{"compound": "(Sc, N)-codoped rock-salt MgO (1 Sc replacing Mg, 1 N replacing O, 16 formula units)", "system": "lowest-energy configuration found, zero stress, space group I4mm, pseudocubic axes with a ≤ b ≤ c", "method": "DFT (LDA)", "remark": "not checked against measurements; includes local shifts around the defects", "average polar shift of Mg in the a direction [angstrom]": 0.000, "average polar shift of Mg in the b direction [angstrom]": 0.000, "site-averaged Mg polar displacement δc [angstrom]": 0.004, "ionic polarization calculated from formal charges [μC cm⁻²]": 2.2}